First-principles data

Formula; Space group; Functional; Mean Ga–neighbor distance (12 nearest neighbors) [angstrom]
ordered Ga₀.₅Al₀.₅; Pm, no. 6; PBEsol; 2.875